Computed values

Calculations on delafossite CuAlO₂ in R3̄m (on the r2SCAN structure) with r2SCAN with independent particles and G0W0's gap, at 589 nm yield an index of refraction of 2.25 and a Δn of 0.375. Calculations on γ-AgI (on the r2SCAN+rVV10 structure) with r2SCAN+rVV10 with independent particles and G0W0's gap, at 589 nm yield an index of refraction of 2.16 and a Δn of 0.000. When AgI (F-43m) is measured, the refractive index is 2.2 (miersite, at 589 nm). When AgI (iodyrite, P63mc) is measured, the size of the birefringence is 0.01 (single crystal, at 589 nm).